Computed values

Formula & Case & Theory & Calculated HOMO–LUMO gap at the Γ point in a periodic sheet of 72 atoms [eV] \\
\hline
single HCl molecule on suspended single-layer h-BN containing a one-ring, six-atom vacancy with 6 singly H-terminated edge atoms & at the physisorption minimum & HSE06-D3(BJ) on r²SCAN+rVV10 geometries & 5.67 \\